compound & space group & system & method & result & experiment \\
\hline
alpha-GeTe & - & +0.8% biaxial strain in the (11-20) plane & LDA & lowest q = 0 optical phonon frequency ν_opt (minus sign if imaginary) 87.02 cm^-1 & - \\
orthorhombic perovskite BaTiO3 & - & - & PBE & lowest q = 0 optical phonon frequency ν_opt (minus sign if imaginary) -51.88 cm^-1; average high-frequency dielectric constant 5.559; directionally averaged long-wavelength refractive index 2.358 & refractive index = 2.395 (orthorhombic, at 589 nm, least principal value); BaTiO3 (P4mm): electronic permittivity = 5.8 (square of refractive index) \\
AgCu2Sn & P4/mmm & - & LDA & lowest q = 0 optical phonon frequency ν_opt (minus sign if imaginary) 42.02 cm^-1 & - \\
MoNbN2 & I41/amd & - & MACE-MPA-0 (machine-learned potential) & lowest q = 0 optical phonon frequency ν_opt (minus sign if imaginary) -212.3 cm^-1 & - \\
CaAl2ZrO6 & R32 & - & SevenNet-l3i5 (machine-learned potential) & lowest q = 0 optical phonon frequency ν_opt (minus sign if imaginary) -186.2 cm^-1 & - \\
A15 V3Si & Pm-3n & +1% biaxial strain in the (111) plane & LDA & lowest q = 0 optical phonon frequency ν_opt (minus sign if imaginary) 143.1 cm^-1 & - \\
RbGaOSe & Pmm2 & - & MACE-MPA-0 (machine-learned potential) & lowest q = 0 optical phonon frequency ν_opt (minus sign if imaginary) 44.46 cm^-1 & - \\
Zr3Ta3Sn4 & Amm2 & - & PET-OMat-S (machine-learned potential) & lowest q = 0 optical phonon frequency ν_opt (minus sign if imaginary) 56.04 cm^-1 & - \\
GeSc2Se2Te2 & I-4m2 & - & PET-OMAD-S (machine-learned potential) & lowest q = 0 optical phonon frequency ν_opt (minus sign if imaginary) -63.33 cm^-1 & - \\
Pt2WGa & Fm-3m & - & SevenNet-0 (machine-learned potential) & lowest q = 0 optical phonon frequency ν_opt (minus sign if imaginary) -38.73 cm^-1 & - \\
Mo2Te3S & - & sheet, +4.8% biaxial strain in its plane & PBEsol & lowest q = 0 optical phonon frequency ν_opt (minus sign if imaginary) 78.93 cm^-1 & - \\
GaBP2 & R3m & -1.6% biaxial strain in the (0001) plane & PBE & lowest q = 0 optical phonon frequency ν_opt (minus sign if imaginary) 126.7 cm^-1 & - \\